Formula; Symmetry; Case; Functional; Remark; Highest-frequency Γ mode without LO–TO splitting [1/cm]
tetragonal Pb3In2O5Se; P4/mmm; -; HSE06; without LO-TO splitting; 679
rhombohedral InGa3Al4As8; R3m; -; PET-OMat-S (machine-learned potential); without LO-TO splitting; 364
rhombohedral SrAg4Sb2; R-3m; +1% uniaxial deformation along [11-20]; r2SCAN; without LO-TO splitting; 140
orthorhombic ordered Sn0.6Si0.4; Imm2; -; r2SCAN; without LO-TO splitting; 384
Ti3C2N; P-3m1; +2.4% uniaxial strain along [1-100], other dimensions held; SevenNet-l3i5 (machine-learned potential); without LO-TO splitting; 653
cubic CuAuSn; F-43m; -; r2SCAN; without LO-TO splitting; 157
tetragonal Ru4CuAl5; P4/mmm; -; PET-OMat-S (machine-learned potential); without LO-TO splitting; 353
Sn2SiC; P3m1; -; PET-OMat-S (machine-learned potential); without LO-TO splitting; 494